Crystal; Space group; Case; Method; Remark; Result
BiPTe2Br2; Pm; -; evGW@r²SCAN; -; calculated band gap 1.1 eV
scandium sesquitelluride; C2/c; -; r²SCAN; -; lowest optical phonon at the zone centre (negative if imaginary) 46.12 cm⁻¹
rock-salt scandium monophosphide; Fm-3m; -; PET-OMAD-S (machine-learned potential); -; "shear modulus (Hill average) 60.15 GPa; Young's modulus (Hill average) 150.1 GPa; elastic constant C11 239.3 GPa; elastic constant C12 28.78 GPa; elastic constant C44 40.60 GPa; Poisson's ratio (Hill average) 0.247"
LaCo2B2; I4/mmm; -3% biaxial strain in the (001) plane, other dimensions held; r²SCAN; -; "density of states within about 0.2 eV of the Fermi level 0.429 states/eV per atom; Drude plasma energy (mean over directions) 4.061 eV; Drude plasma energy (in the basal plane) 3.783 eV; Drude plasma energy (along c) 4.567 eV; resistivity times mean free path, ρλ (mean over directions) 13.30 10⁻¹⁶ Ω m²; resistivity times mean free path, ρλ (in the basal plane) 14.99 10⁻¹⁶ Ω m²"
ordered ZnPbSe0.5S1.5; Pm; -; r²SCAN; without LO-TO splitting; highest zone-center phonon frequency 332 cm⁻¹
Mo-Al compound Mo3Al5; Cmmm; -; r²SCAN; -; bulk modulus 169 GPa
ordered TaCuSiAs0.5P0.5; P4mm; using the Zr2Cu2Si2AsP cell parameters; HISS+SOC; -; density of states within about 0.2 eV of the Fermi level 0.283 states/eV per atom
Ti-Cu-Zn-In compound TiCuZnIn; Pmmm; -; HSE; doubtful: it relaxed to a cell whose proportions differ from the given one's by over 8%; "density of states within about 0.2 eV of the Fermi level 0.507 states/eV per atom; mean Fermi velocity 4.850 10⁵ m/s; shear modulus (Hill average) 46.34 GPa; Young's modulus (Hill average) 121.0 GPa; Poisson's ratio (Hill average) 0.305; longitudinal speed of sound in a polycrystal 4.709 km/s"
ordered In0.25Ga0.25Al0.5Sb; Cm; -; WC; -; calculated band gap 0.4 eV
W-V compound WV; Pm-3m; -; GGA-PBEsol; without LO-TO splitting; highest zone-center phonon frequency 286 cm⁻¹
ordered Zn0.4Hg0.6S0.2Te0.8; Cm; -; HSE; -; formation energy -0.4 eV per atom
Ba2Ir2AgRhB4; C222; -; r²SCAN; -; "density 8.492 g/cm³; mean distance to the nearest neighbour 2.346 Å; lattice constant a 5.502 Å; lattice constant b 11.80 Å; lattice constant c 5.500 Å; mean distance from the Ag site to its 4 nearest neighbours 2.262 Å"